Computed values

Compound & Space group & Theory & Result \\
\hline
Ag$_{2}$CdBr$_{2}$Cl$_{2}$ & Pmn2$_{1}$, No. 31 & r²SCAN+rVV10 & hole mass (along a) 0.78 m_e; hole mass (along c) 4.6 m_e; hole mass (along b) 19 m_e \\
Zn2MoO4(TeO3) & P21 & r²SCAN shifted to the HSE06 gap & onset of direct absorption at 1 per μm 4.80 eV; computed onset above band gap 0.00 eV; onset of direct absorption at 10 per μm 4.96 eV; direct absorption at 589 nm 0.00 per μm; efficiency of an ideal solar cell 0.5 μm thick by direct absorption 0.0 % \\
Mn$_{2}$GaS$_{4}$ & Fd$\bar{3}$m, No. 227 & r²SCAN & permittivity at 633 nm (ε1) 2.0; permittivity at 633 nm (ε2) 1.5 \\
CaPd$_{2}$Al & P6$_{3}$/mmc, No. 194 & r²SCAN & unscreened plasma energy of free electrons 6.25 eV; least unscreened plasma energy over polarisations 5.20 eV; lowest plasmon 10.66 eV; plasmonic quality −ε1/ε2 at 633 nm 1.4; sunlight absorbed by an opaque piece 29 %; daylight through a 10 nm film 54 % \\
LaFeCoC$_{2}$ & I$\bar{4}$m2, No. 119 & r²SCAN & mean Bader basin volume (La) 19.6 Å³; mean Bader basin volume (Fe) 9.1 Å³; mean Bader basin volume (Co) 9.4 Å³; mean Bader basin volume (C) 11.3 Å³ \\
Sr$_{2}$PdTeO$_{6}$ & C2/m, No. 12 & r²SCAN & elastic constant (C46) 7.7 GPa \\
BaCa$_{2}$LaPd & P4/mmm, No. 123 & r²SCAN & states at the Fermi level 0.68 per eV per atom \\
C$_{18}$H$_{26}$N$_{2}$O$_{14}$S$_{2}$ & P$\bar{1}$, No. 2 & r²SCAN+rVV10 shifted to the HSE06 gap & refractive index at long wavelengths 1.71; electronic permittivity 2.91; refractive index at 589 nm 1.74; birefringence at long wavelengths 0.278; birefringence at 589 nm 0.317; Abbe number 25 \\
Ca$_{2}$MgPd$_{4}$Sb$_{3}$ & P$\bar{4}$m2, No. 115 & r²SCAN & colour CIELAB (L*) 76; colour CIELAB (a*) -2; colour CIELAB (b*) 15; colour CIELAB (C*) 15 \\
RbBrCl$_{6}$ & C2/m, No. 12 & r²SCAN + SOC & r2SCAN gap with the coupling 2.11 eV \\
LiLa$_{2}$CrO$_{6}$ & P$\bar{1}$, No. 2 & r²SCAN+U & energy above hull 0.0 meV/atom; density 5.17 g/cm³ \\
LaRu3Si2 & P6/mmm & r²SCAN & mean Bader charge (La) 1.53 e; mean Bader charge (Ru) -0.90 e; mean Bader charge (Si) 0.59 e \\
BaMo$_{6}$Se$_{8}$ & R$\bar{3}$, No. 148 & r²SCAN & mean Bader basin volume (Ba) 26.6 Å³; mean Bader basin volume (Mo) 14.4 Å³; mean Bader basin volume (Se) 28.1 Å³ \\
KCuRe$_{2}$O$_{8}$ & P$\bar{3}$, No. 147 & r²SCAN & energy of formation -1.71 eV/atom \\
ordered Cu$_{2}$Ga$_{0.5}$Al$_{0.5}$ & C2/m, No. 12 & r²SCAN & electrons per atom (filled shells, Cu 3d) 9.7; band centre from the Fermi level (filled shells, Cu 3d) -3.67 eV; electrons per atom (filled shells, Ga 4s) 1.2; band centre from the Fermi level (filled shells, Ga 4s) -7.47 eV; electrons per atom (filled shells, Ga 4p) 2.8; band centre from the Fermi level (filled shells, Ga 4p) -4.30 eV \\
Fe$_{2}$ScF$_{9}$ & P$\bar{3}$m1, No. 164 & r²SCAN+U & mean electron mass 33.00 m_e \\
ordered In$_{0.125}$Ga$_{0.875}$ & I4/mmm, No. 139 & r²SCAN & volume 19.0 Å³/atom \\
AgMnO$_{3}$ & P$\bar{1}$, No. 2 & r²SCAN+U & mean Bader charge (Ag) 1.01 e; mean Bader charge (Mn) 2.00 e; mean Bader charge (O) -1.00 e \\
C$_{14}$H$_{9}$BrN$_{2}$ & P2$_{1}$, No. 4 & r²SCAN+rVV10 & elastic constant (C11) 18.0 GPa; elastic constant (C12) 12.3 GPa; elastic constant (C13) 7.8 GPa; elastic constant (C22) 19.3 GPa; elastic constant (C23) 8.7 GPa; elastic constant (C33) 23.2 GPa \\
TmAu$_{3}$Al$_{7}$ & R$\bar{3}$c, No. 167 & r²SCAN & interband ε2 (3 eV) 22; interband ε2 (5 eV) 6.9 \\
TiIrZn$_{2}$ & P2$_{1}$/m, No. 11 & r²SCAN & electrons per atom (filled shells, Ti 3d) 3.1; band centre from the Fermi level (filled shells, Ti 3d) -2.42 eV; electrons per atom (filled shells, Ir 5d) 8.2; band centre from the Fermi level (filled shells, Ir 5d) -3.33 eV; electrons per atom (filled shells, Zn 3d) 10; band centre from the Fermi level (filled shells, Zn 3d) -7.68 eV \\
Hf$_{3}$Rh$_{2}$Ga$_{3}$ & P$\bar{6}$2m, No. 189 & r²SCAN & unscreened plasma energy of free electrons 4.22 eV; least unscreened plasma energy over polarisations 3.21 eV; lowest plasmon 16.72 eV; plasmonic quality −ε1/ε2 at 633 nm 0.00; sunlight absorbed by an opaque piece 40 %; daylight through a 10 nm film 21 % \\
Zr$_{3}$Pt$_{3}$ZnAl$_{2}$ & Amm2, No. 38 & r²SCAN & absorption of a small sphere in water (400 to 700 nm) 14 μm²/μm³; absorption of a small sphere in water (700 to 1350 nm) 4.4 μm²/μm³ \\
Li3CrH6 & R-3c & HSE06 & computed band gap 3.96 eV \\